First-principles data

Crystal; Case; Functional; Remark; Energy change on moving the defect from bulk silicon to its segregation site (negative if trapped) [eV]
diffusion of the B interstitial or interstitialcy along the Σ5 (210)[001] symmetric tilt grain boundary in diamond-cubic Si; net charge 0 e; DD-PBE0; "not checked against measurements; its electronic state is unsure"; -1.03